r2SCAN on HSE06 geometries predicts that the arsenic–nitrogen complex (As_Si–N_O) in α-quartz SiO2 (charge -1, spin 1/2, about C1 symmetry, nucleus: Si with 4 O at 1.61 to 1.62 Å, 3.14 Å from the atom with the most spin) (remark: this charge is never the stable one) has an atomic spin population (Voronoi partitioning) of 0.006 electrons. RPBE//r2SCAN+rVV10 gives the etch step *OH + *OH → *O + H2O(g) (H2O forming from OH and a neighbouring OH; once the site has reacted with 2 HF) on clean anatase TiO2(101) (1.16 nm² cell) (remark: not checked against measurements; the initial surface may have a lower form) a ΔE_rxn including desorption of the products of 0.42 eV and a surface reaction energy before product desorption of 0.31 eV. r2SCAN predicts that yttrium substituting for silicon in beta-Si3N4 (net spin 1 μB at charge 0 and 0 μB at charge -1) (remark: from an extrapolated curve; such barriers missed their lab check, and real ones can be far lower) has a classical hole capture barrier at charge -1 from the configuration coordinate diagram of 0.05 eV and a Marcus barrier for hole capture in charge state -1 of 0.06 eV. PBEsol gives a single Rh atom adsorbed on Si(111) with a monolayer of H (one atop each top-layer Si atom) (including any reaction with the surface) (remark: the same calculation in r2SCAN+rVV10 missed its lab check; it reacts with the surface, and a lower structure may well be missing) an atomic binding energy to the surface, referenced to the atom in vacuum (positive if bound) of 5.76 eV.